{"formula": "Hg3GaOF7", "sg": "P3m1", "xc": "r2SCAN+D4", "crystallographic density Dx [g cm⁻³]": 7.42, "formation energy ΔEcp relative to the most competing phases [meV/atom]": 105}
{"formula": "ScFeGa5", "sg": "P4/mmm", "xc": "r2SCAN", "crystallographic density Dx [g cm⁻³]": 6.58, "formation energy ΔEcp relative to the most competing phases [meV/atom]": -12, "E_coh per atom [eV atom⁻¹]": 3.63, "electronic density of states at the Fermi level N(EF) [per eV per atom]": 0.26}
{"formula": "KFeSe2", "sg": "C2/c", "xc": "r2SCAN+rVV10", "crystallographic density Dx [g cm⁻³]": 3.88, "formation energy ΔEcp relative to the most competing phases [meV/atom]": -53, "E_coh per atom [eV atom⁻¹]": 3.72}
{"formula": "RaBaPd", "sg": "P2_13", "xc": "r2SCAN+rVV10", "crystallographic density Dx [g cm⁻³]": 6.21, "formation energy ΔEcp relative to the most competing phases [meV/atom]": 41, "E_coh per atom [eV atom⁻¹]": 3.13, "electronic density of states at the Fermi level N(EF) [per eV per atom]": 0.21}
{"formula": "HfBBr", "sg": "P-3m1", "xc": "r2SCAN+rVV10", "crystallographic density Dx [g cm⁻³]": 9.02, "E_coh per atom [eV atom⁻¹]": 6.00, "electronic density of states at the Fermi level N(EF) [per eV per atom]": 0.251}
{"formula": "Li2Pb2Te3", "sg": "R-3m", "xc": "r2SCAN", "crystallographic density Dx [g cm⁻³]": 6.42, "formation energy ΔEcp relative to the most competing phases [meV/atom]": 10, "E_coh per atom [eV atom⁻¹]": 3.02}
{"formula": "Li3CuCl4", "sg": "I4/mcm", "xc": "r2SCAN+rVV10", "crystallographic density Dx [g cm⁻³]": 2.86, "E_coh per atom [eV atom⁻¹]": 3.49}
{"formula": "Li2IBr", "sg": "R-3m", "xc": "r2SCAN+D4", "crystallographic density Dx [g cm⁻³]": 3.88, "formation energy ΔEcp relative to the most competing phases [meV/atom]": 26}